Computed values

CCdTS [Pmn2₁, #31], magnesium replacing copper | r2SCAN with HSE06 band edges | (1+/0) defect level above the top of the valence band 1.12 eV | (1+/0) defect level below the bottom of the conduction band 0.01 eV
ullmannite-type IrBiSe(110) surface, terminated by half a plane of Se over Ir, from the bulk band edges | r²SCAN | conduction band minimum below the vacuum level 4.23 eV
orthorhombic calcium bismuth tantalate, vacancy on the tantalum sublattice, in the growth that favours it most | r2SCAN with HSE06 band edges | formation energy in the +3 charge state with the Fermi level at the valence band maximum 3.20 eV | formation energy in the +2 charge state with the Fermi level at the valence band maximum 4.17 eV | formation energy in the 0 charge state with the Fermi level at the valence band maximum 6.09 eV | formation energy in the -1 charge state with the Fermi level at the valence band maximum 7.41 eV | formation energy in the -2 charge state with the Fermi level at the valence band maximum 9.02 eV | formation energy in the -5 charge state with the Fermi level at the valence band maximum 14.50 eV
2H-copper(I) aluminate [P6₃/mmc, #194], interstitial oxygen, in the growth that favours it most | r2SCAN with HSE06 band edges (remark: further charges may be stable) | formation energy in the 0 charge state with the Fermi level at the valence band maximum 2.00 eV | formation energy in the -1 charge state with the Fermi level at the valence band maximum 4.11 eV | formation energy in the -2 charge state with the Fermi level at the valence band maximum 6.64 eV